Simulation summary

TaV2Ni (Ama2) / TPSS / DOS near E<sub>F</sub> (about ±0.4 eV): 1.271 states/eV per atom